r²SCAN+rVV10 gives a sheet of TaWS3Te (space group Cm) (2 layers) (remark: doubtful) a WF of 5.82 eV.
PBEsol predicts that the (010) surface of NbWMo4 (space group Cmm2) (11.2 Å film) has a WF of 4.65 eV.
LDA predicts that the (11-20) surface of Zr2Nb2C3 (space group R-3m) (6.4 Å film) has a WF of 3.16 eV.
HSEsol predicts that the (100) surface plane of GaAg3Pd4 (space group No. 139) (8.3 Å film) has a WF of 4.55 eV.
PBEsol gives the (001) surface plane of Ga2Nb3C (space group No. 213) (3.5 Å film) a WF of 3.92 eV.
LDA predicts that a thin (001)-oriented layer of Rh (about 9 Å thick) has a WF of 5.48 eV.
HSE06 gives the (001) surface plane of Bi2In3Ca (space group No. 15) (17.9 Å film) (remark: doubtful: the cells may differ in a second way, such as a distortion that only some of them made, so their differences needn't come from the stated change) a WF of 4.00 eV.
HSE06 predicts that the (110) surface plane of ZnCuBa2 (space group No. 38) (9.8 Å film) has a WF of 2.39 eV.